Within HSE06-D3(BJ)//r2SCAN+rVV10, the reaction N-H* + AlMe2Cl → N-AlMeCl* + CH4 (first ligand exchange) on β-Si3N4(0001) with 6.0 NH2 and 6.0 NH per nm² (1.50 nm² cell) (remark: r2SCAN+rVV10 missed its lab check on barriers) is found to have an energy barrier measured from the adsorbed state of 1.45 eV, an E$_{TS}$ relative to separated reactants of -0.45 eV and an E$_a$,rev (from adsorbed products) of 1.16 eV.
Within r2SCAN+rVV10, the reaction Zr-O + H2O → Zr-OH + H-O of one molecule with one Zr-O bond in glassy ZrSiO$_4$ (at a representative 1.99 Å Zr–O bond, with the attacked Zr coordinated by 8 O, and the leaving O by 1 Si and 1 Zr at 160° to that bond) (remark: barely checked against measurements; a learned potential made the glass; other bonds change too; probably about 0.2 eV too low, to judge by coupled cluster on molecules; the search is unsure in glasses with a metal; includes the molecule's move from another atom, where it may react more easily; the attacked bond doesn't fully break; a higher saddle may lie on the way) is found to have an activation energy relative to the molecule's lowest-energy state next to the bond of 2.50 eV.
Within r2SCAN+rVV10, the reaction Hf(NMe2)4 → Hf(NMe2)3* + NMe2* (Hf(NMe2)4 = tetrakis(dimethylamido)hafnium) on Ru(0001) with a (2×2) overlayer of 0.25 ML O in hcp hollow sites (surface cell area 1.01 nm²) (remark: this method missed its lab check on barriers; crowded by its periodic images; the saddle may be that of another motion) is found to have a reaction barrier from the adsorbed state of 0.40 eV and an E$_{TS}$ relative to the separated reactants of -2.82 eV.
Within rev-vdW-DF2//r2SCAN+rVV10, the reaction ZnEt2 → C4H9Zn* + H* (by C-H scission, on the surface's metal atoms; ZnEt2 = diethylzinc) on bare TiN(100) (1.16 nm² cell) (remark: r2SCAN+rVV10 missed its lab check on barriers) is found to have a reaction barrier from the adsorbed state of 1.77 eV and an E$_{TS}$ relative to the separated reactants of 0.86 eV.
The reaction H2(g) + Cl* → H* + HCl(g) (exchange with a surface group; the two bonds swap partners) at a surface Si atom on Si(001)-(2×1)-Cl surface, one Ge atom located just below the surface reaction site (2.36 nm² supercell) was studied in RPBE//r2SCAN+rVV10 (remark: not checked against measurements), where its energy barrier measured from the adsorbed state equals 2.36 eV, its E$_{TS}$ relative to separated reactants equals 2.36 eV and its E$_a$,rev (from adsorbed products) equals 1.82 eV.
Within RPBE//r2SCAN+rVV10, the reaction WF6 → WF5* + F* (dissociative adsorption) on unpassivated W(110) surface (1.13 nm² supercell) (remark: r2SCAN+rVV10 missed its lab check on barriers; a barrierless path may exist) is found to have an energy barrier measured from the adsorbed state of 0.14 eV, an E$_{TS}$ relative to separated reactants of -0.24 eV and a reverse barrier of 1.24 eV.
The reaction O-H* + Mo(NtBu)2(NMe2)2 → O-Mo(NtBu)(NHtBu)(NMe2)2* (Mo(NtBu)2(NMe2)2 = bis(tert-butylimido)bis(dimethylamido)molybdenum) on Cu$_2$O(100) with 5.6 bridging OH/nm² (model of native copper oxide) (surface cell area 1.43 nm²) was studied in r2SCAN+rVV10 (remark: this method missed its lab check on barriers; a higher saddle may lie on the way; an unconfirmed saddle), where its reaction barrier from the adsorbed state equals 0.73 eV and its E$_{TS}$ relative to the separated reactants equals -0.62 eV.
The reaction Si-O + H2O → Si-OH + H-O of one molecule with one Si-O bond in glassy Y$_2$Si$_2$O$_7$ (scission of one typical 1.66 Å bond, first shell of attacked Si: 4 O, of departing O: 1 Si + 2 Y, O-centered angles involving this bond 99° and 126°) was studied in PBE0-D3(BJ) on r2SCAN+rVV10 geometries (remark: barely checked against measurements; a learned potential made the glass; other bonds change too; probably about 0.2 eV too low, to judge by coupled cluster on molecules; the search is unsure in glasses with a metal; includes the molecule's move from another atom, where it may react more easily; a higher saddle may lie on the way), where its activation energy relative to the molecule's lowest-energy state next to the bond equals 0.56 eV.
The etch step (*Si)SiI3 + HCl(g) → *SiH + SiI3Cl(g) (HCl breaking the last Si-Si back bond) on H-covered Si(111) with one adatom bound to each topmost Si (cell area 1.15 nm²) was studied in RPBE//r2SCAN+rVV10 (remark: r2SCAN+rVV10 missed its lab check on barriers; a lower path may exist), where its activation energy E$_a$ with respect to the adsorbed reactant state equals 2.32 eV, its TS energy relative to isolated reactants equals 2.37 eV, its E$_a$,rev (from adsorbed products) equals 3.35 eV and its effective barrier (largest energy rise from an earlier to a later state along the pathway, including desorption) equals 2.37 eV.
Within rev-vdW-DF2//r2SCAN+rVV10, the reaction [C2H5O]* + Mo(PhEt)2 → [C2H5O]Mo(PhEt)* + PhEt (Mo(PhEt)2 = bis(ethylbenzene)molybdenum) at a full inhibitor layer of ethanol (bound by EtOH + OH* → C2H5O* + H2O; 5.4 per nm²) on amorphous Al2O3 with 7.2 OH per nm² (1.11 nm² cell) (remark: not checked against measurements; an unconfirmed saddle; crowded by its periodic images; one patch of a glass that a learned potential made; the slab has a lower form) is found to have a reaction barrier from the adsorbed state of 2.93 eV.
The reaction CH3O3S* + H2O → MeSO3H + OH* at a full inhibitor layer of methanesulfonic acid (bound by MeSO3H + OH* → CH3SO3* + H2O; 4.2 per nm²) on amorphous HfO$_2$ with 6.7×10¹⁴ OH/cm² (surface cell area 1.19 nm²) was studied in HSE06-D3(BJ)//r2SCAN+rVV10 (remark: r2SCAN+rVV10 missed its lab check on layers' densities and losses; a higher saddle may lie on the way; one patch of a glass that a learned potential made), where its reaction barrier from the adsorbed state equals 2.54 eV and its E$_{TS}$ relative to the separated reactants equals 1.69 eV.
The reaction SiHCl(g) + H* → SiH2Cl* (insertion in a surface bond) at a surface C atom on 4H-SiC(000-1) covered with H (0.98 nm² supercell) was studied in ωB97M-V//r2SCAN+rVV10 (remark: not checked against measurements), where its energy barrier measured from the adsorbed state equals 1.22 eV, its E$_{TS}$ relative to separated reactants equals 0.89 eV, its reverse barrier equals 3.39 eV and its overall energy barrier (largest rise from any state to a later one) equals 1.22 eV.
Within r2SCAN+rVV10, the reaction O-H* + Si(OMe)4 → O-Si(OMe)3* + MeOH (first ligand exchange) on a-SiO$_2$ surface, OH coverage 4.1 nm⁻² (1.45 nm² supercell) (remark: this method missed its lab check on barriers; a higher saddle may lie on the way; one patch of a glass that a learned potential made) is found to have an energy barrier measured from the adsorbed state of 1.25 eV, an E$_{TS}$ relative to separated reactants of -0.02 eV and an E$_a$,rev (from adsorbed products) of 0.88 eV.
Within rev-vdW-DF2//r2SCAN+rVV10, the reaction HfCp(OMe)3 → Hf(C5H5)(OMe)2* + OMe* (HfCp(OMe)3 = (cyclopentadienyl)trimethoxohafnium) on OH-terminated wz-CoO(0001), 5.7 bridge-bonded OH per nm², a model for cobalt's native oxide (surface cell area 1.40 nm²) (remark: r2SCAN+rVV10 missed its lab check on barriers; includes a rearrangement of the surface; other bonds change too; the saddle may be that of another motion; this method nearly closes the oxide's gap) is found to have a reaction barrier from the adsorbed state of 0.25 eV.
Within rev-vdW-DF2//r2SCAN+rVV10, the reaction Ru(EtCp)(NC4H4) → C11H12NRu* + H* (by C-H scission; Ru(EtCp)(NC4H4) = (ethylcyclopentadienyl)(pyrrolyl)ruthenium) on bare C54-TiSi2(001) (1.57 nm² cell) (remark: r2SCAN+rVV10 missed its lab check on barriers; its electronic state is in doubt; the adsorbed molecule has a nearly broken bond; the slab has a lower form) is found to have a reaction barrier from the adsorbed state of 0.91 eV.
The reaction O-H* + Si2H6 → O-SiH3* + SiH4 on a-Si$_2$N$_2$O with mixed termination (1.7 NH$_2$ + 3.4 OH + 3.4 NH per nm²) (surface cell area 1.18 nm²) was studied in rev-vdW-DF2//r2SCAN+rVV10 (remark: r2SCAN+rVV10 missed its lab check on barriers; its edge-sharing tetrahedra may be unusually reactive; one patch of a glass that a learned potential made; the slab has a lower form), where its reaction barrier from the adsorbed state equals 1.63 eV and its E$_{TS}$ relative to the separated reactants equals 1.21 eV.
Within rev-vdW-DF2//r2SCAN+rVV10, the reaction C4H9S* + H2 → BuSH + H* at a full inhibitor layer of butanethiol (bound by BuSH + OH* → C4H9S* + H2O; 3.0 per nm²) on hydroxylated monoclinic ZrO2(-111), with 4.5 bridging OH per nm² (1.33 nm² cell) (remark: r2SCAN+rVV10 missed its lab check on layers' densities and losses; a higher saddle may lie on the way; the reference surface relaxed to a lower form; the surface rearranged as it relaxed) is found to have a reaction barrier from the adsorbed state of 0.85 eV and an E$_{TS}$ relative to the separated reactants of 0.79 eV.
Within HSE06-D3(BJ)//r2SCAN+rVV10, the etch step *Al + *NH2 + HF(g) + NH3(g) → *Al-F + NH3(g) + NH3(g) (HF turning NH2 into NH3, with NH3 as the proton's relay) on (0001)-oriented AlN whose top aluminum layer is 75% NH$_2$-capped and 25% NH$_3$-capped (cell area 1.00 nm²) (remark: not checked against measurements; the polar slab has an unscreened field) is found to have an activation energy E$_a$ with respect to the adsorbed reactant state of 1.49 eV, a TS energy relative to isolated reactants of 0.44 eV and a reverse energy barrier ΔE‡ relative to an intermediate of 0.41 eV.
Within HSE06-D3(BJ)//r2SCAN+rVV10, the ligand transfer F* + Si(CH3)4 → CH3* + SiF(CH3)3, which hands CH3 to a top In atom (originally bonded to 3 O and 3 F) on fluorinated bixbyite In$_2$O$_3$(111) with 3.4 F/nm² (1.78 nm² supercell) (remark: r2SCAN+rVV10 missed its lab check on barriers) is found to have an energy barrier from the adsorbed state of 1.64 eV, a transition state energy with respect to the separated reactants of 1.18 eV, a reverse activation barrier relative to the adsorbed products of 1.58 eV and an overall activation energy with desorption included, taken as the largest climb from any state to a later one of 1.64 eV.
Within HSE06-D3(BJ)//r2SCAN+rVV10, the reaction SiCl2(g) + Cl* → SiCl3* (insertion in a surface bond) at a surface Ge atom on (110) face of germanium capped with chlorine atoms (1.36 nm² supercell) (remark: not checked against measurements; includes the strain of a crowded layer) is found to have an energy barrier measured from the adsorbed state of 0.50 eV, an E$_{TS}$ relative to separated reactants of 0.07 eV, a reverse barrier of 1.78 eV and an overall energy barrier (largest rise from any state to a later one) of 0.50 eV.
Within r2SCAN+rVV10, the etch step *NbO + *Cl → NbOCl(g) (the Nb is an adatom, and takes Cl from the terrace) on Nb(110) bearing 3.3 terrace Cl per nm² (1.23 nm² supercell) (remark: not checked against measurements) is found to have a barrier height of 0.57 eV and a reverse activation barrier relative to the adsorbed products of 0.29 eV.
Within rev-vdW-DF2//r2SCAN+rVV10, the reaction H* + H* → H2(g) (recombinative desorption) at the two atoms of one dimer (Si-H and Si-H) on otherwise adsorbate-free Si(001) 2×1 surface with one P atom in the subsurface directly under the adsorption site (2.36 nm² supercell) (remark: r2SCAN+rVV10 missed its lab check on barriers) is found to have a forward activation energy of 2.46 eV and an E$_a$,rev (from adsorbed products) of 0.71 eV.
The reaction MoOF4 → MoOF3* + F* on bare Pt(111) (1.07 nm² cell) was studied in rev-vdW-DF2//r2SCAN+rVV10 (remark: r2SCAN+rVV10 missed its lab check on barriers; its electronic state is in doubt), where its reaction barrier from the adsorbed state equals 0.92 eV and its E$_{TS}$ relative to the separated reactants equals 0.54 eV.
Within rev-vdW-DF2//r2SCAN+rVV10, the reaction Ru(tmm)(CO)3 → Ru(tmm)(CO)2* + CO* (Ru(tmm)(CO)3 = tricarbonyl(trimethylenemethane)ruthenium) on bare Ir(111) (1.02 nm² cell) (remark: r2SCAN+rVV10 missed its lab check on barriers; the adsorbed molecule has a nearly broken bond) is found to have a reaction barrier from the adsorbed state of 0.45 eV.